We ran rev-vdW-DF2 on Ga₂Sb₂S (#166) and found that its formation energy from the elements is -0.06 eV/atom.